Simulation summary

Y2Ca2RbCsTe6 [Amm2], (1,1) superlattice / MACE-MPA-0 (machine-learned potential) / bulk modulus B0: 16 GPa
Nb2ZrHfN4 [Pmm2], (1,1) superlattice / PET-OMat-S (machine-learned potential) / bulk modulus B0: 280 GPa
Ba2Sr2TeSe3 [P4mm], 2 + 2 superlattice / PET-OMat-S (machine-learned potential) / bulk modulus B0: 35 GPa
PbAg [P4/nmm], (2,2) superlattice / PET-OMat-S (machine-learned potential) / bulk modulus B0: 50 GPa